Computed values

When Re4FeAl5 [P4/mmm] is calculated with PET-OMat-S (machine-learned potential), the E_f is -0.05 eV/atom.
We ran r2SCAN+rVV10 on HfPt2Se5Te [P3m1] and found that its E_f is -0.70 eV/atom.